At the PET-OMat-S (machine-learned potential) level, ordered Ge₀.₂Si₀.₈C in P3m1 (remark: without LO-TO splitting) shows an ω_max(Γ) of 900 cm⁻¹.